Computed values

Crystal  Space group  System  Theory  Remark  Result
SnGe2O6  C2/c  interstitial Br (Br_i)  r2SCAN, against HSE06's band edges  -  defect's donor level, below the conduction-band bottom 1.48 eV; defect's acceptor level, above the valence-band top 2.74 eV; defect's deepest level, from the nearer band edge 1.48 eV
Ag3Sn2Ge3P6  I-43m  interstitial Cl  a hydrogen-like model (on r2SCAN's band mass)  a hydrogen-like estimate  defect's donor level, below the conduction-band bottom 0.01 eV; defect's deepest level, from the nearer band edge 0.01 eV